Computed values

Q: What does HSE06 give for a substitutional Zn impurity at the Al site paired with a N vacancy in AlN (charge -1, spin 1/2, about Cs symmetry, nucleus: Al with 3 N at 1.90 to 1.94 Å, 3.11 Å from the atom with the most spin, mean of 2 alike) (remark: the isotropic part lacks core polarization)?
A: The smallest-magnitude principal value of the ²⁷Al hyperfine tensor is 128 MHz, the ²⁷Al principal hyperfine constant Aii (middle in magnitude) is 130 MHz and the principal ²⁷Al hyperfine coupling of largest magnitude is 175 MHz.